Calculations on Cu₂S₂Se₂W [Fmm2] with rev-vdW-DF2 (remark: doubtful) yield a me* of 1.14 mₑ.

With r²SCAN, we obtain for LuO₈ScTa₂ [Cm] a me* of 1.00 mₑ.

Calculations on LiTaO3 [C2/m] with PBEsol (remark: doubtful) yield a me* of 1.27 mₑ.

With PBE+D3(BJ), we obtain for a sheet of AlCl3 [C2/m] (4 layers) a me* of 1.20 mₑ.

With PBE+D3(BJ), we obtain for Au4BrCl3 [Imm2] a me* of 0.19 mₑ.

Calculations on a freestanding sheet of GeO₃Ti [R3̄] (2-layer-thick film) with rev-vdW-DF2 (remark: doubtful) yield a me* of 2.42 mₑ.

With r²SCAN+D3(BJ), we obtain for a sheet of InGaS2 [P63mc] (4 layers) a me* of 0.23 mₑ.

Calculations on La₂MgO₄ [I4/mmm] with PBE+D3+U yield a me* of 0.57 mₑ.

With PBE, we obtain for Cs₂O₆Rb₂SeW [P3] (remark: doubtful) a me* of 8.03 mₑ.

With PBEsol, we obtain for Br₅ClCs₂Sn [I4mm] a me* of 0.37 mₑ.

With r²SCAN+D3(BJ), we obtain for a sheet of CdTeMoO6 [P-421m] (2 layers) a me* of 1.10 mₑ.

With PBEsol+D3(BJ), we obtain for 4H-lead iodide [P6₃mc] a me* of 0.32 mₑ.

Calculations on Cu₂KO₄Rb [Amm2] with PBEsol yield a me* of 1.34 mₑ.

With LDA, we obtain for BiBr₆Sb [R3] a me* of 0.62 mₑ.

Calculations on Ag₂Bi₂S₃Se [R3̄m] with PBEsol (remark: doubtful: the gap is so narrow that the bands may be inverted) yield a me* of 0.23 mₑ.

Calculations on Mg2SnGeO6 [Cm] with PBE+D3(BJ) yield a me* of 0.26 mₑ.

With PBE, we obtain for Ag₆K₃NbP₂S₁₂ [I222] a me* of 0.47 mₑ.

Calculations on a freestanding sheet of ordered SnS₁.₅Se₀.₅ [Cm] (number of layers: 1) with rev-vdW-DF2 (remark: doubtful) yield a me* of 0.36 mₑ.

With optB88-vdW, we obtain for BiGeSbTe₄ [R3m] a me* of 0.17 mₑ.

Calculations on Al₃As₈Ga₃In₂ [C2] with r²SCAN yield a me* of 0.09 mₑ.

Calculations on a freestanding sheet of ordered GeS₀.₅Se₀.₅ [P2₁/m] (2-layer-thick film) with GLLB-SC yield a me* of 0.25 mₑ.

With PBEsol, we obtain for Ge₃S₄Se₄Si [P1] a me* of 0.53 mₑ.

Calculations on Hf₂S₈SnTi [Pm] with PBE+D3(BJ) (remark: doubtful: the gap is so narrow that the bands may be inverted) yield a me* of 0.44 mₑ.

With PBEsol, we obtain for C₂KLaO₆ [Cm] (remark: doubtful) a me* of 5.11 mₑ.